* CaZrIr2Al (I-4m2): DFT (LDA) volume per atom 19 Å³ per atom